Calculated properties

When GaGd<sub>3</sub>O [Pm-3m] is calculated with HSE06, the Λ<sub>50</sub> at 300 K (phonon BTE, HSE06) is 16.8 nm and the 4-phonon scattering normalised by total scattering for heat-transporting modes at 300 K (phonon Boltzmann equation, HSE06 hybrid DFT) is 11.8 %.

When Zn<sub>2</sub>BaO<sub>3</sub> [Cmc2<sub>1</sub>] is calculated with r2SCAN+rVV10, the net magnetization is 0.00 μ_B/atom.

We ran r2SCAN+rVV10 on SnIn<sub>5</sub>Sb<sub>3</sub>Te [P1] (remark: without scattering by electrons) and found that its lattice thermal conductivity κ<sub>a</sub> at 300 K from r2SCAN BTE calculations is 5.62 W/m-K, its BTE-calculated b-direction phonon thermal conductivity κ<sub>ph</sub> at 300 K in r2SCAN is 5.69 W/m-K, its phonon thermal conductivity along the c axis at 300 K from r2SCAN Boltzmann transport calculations is 5.67 W/m-K, its mean κ<sub>lat</sub> at 300 K with no phonon–isotope scattering (r2SCAN phonon BTE) is 5.72 W/m-K and its LTC in the direction of easiest heat flow at 300 K from the phonon Boltzmann equation at the r2SCAN level is 5.77 W/m-K.

When TaVO5 [P212121] is calculated with r2SCAN+rVV10, the bulk modulus B is 41 GPa.

We ran r2SCAN's bands fitted to HSE06's (with spin-orbit coupling) on Ba<sub>9</sub>Nb<sub>2</sub>OCN<sub>10</sub> [P-1] and found that its HSE06+SOC band gap of the bands used is 2.74 eV.

When HgPd<sub>6</sub>Te<sub>2</sub> [I4mm] is calculated with r2SCAN+rVV10, the net magnetization is 0.00 μ_B/atom.

We ran r2SCAN on HfCdO<sub>3</sub> [Pnma] and found that its crystallographic density D<sub>x</sub> is 9.05 g/cm3, its E<sub>compound</sub> − E<sub>competing</sub> phases is 18 meV/atom and its cohesive energy of the solid is 5.96 eV per atom.

When AgCuZnGeTe4 [I-4] is calculated with r2SCAN, the maximum IR mode intensity is 214 km/mol per formula unit, the ΣI_IR/V (all modes) is 3.23 km/mol per Å³, the relative contribution of the strongest band to the total infrared intensity is 29 % and the maximum phonon frequency ω<sub>max</sub> at the Gamma point (no NAC) is 218 cm^-1.